Simulation summary

| Crystal | Space group | Case | Theory | Moment within spheres of topmost atoms (Mn) [μB] |
|---|---|---|---|---|
| Ir4Mn | I4/m, #87 | (121)-oriented surface, terminated by Ir4Mn over Ir4Mn | r²SCAN | 4.00 |